DFT results

With r2SCAN, we obtain for a periodically ordered alloy containing 1 S_Cu per 16 Cu lattice sites in Cu in Fm3̄m (neutral Cu15S cell of symmetry Im-3m, in tension along [110], other stresses relaxed) an interatomic distance of the most elongated Cu-S neighbor pair at 8.8% strain in tension of 2.859 Å and an interatomic distance of the most elongated Cu-S neighbor pair at 10% strain in tension of 2.894 Å.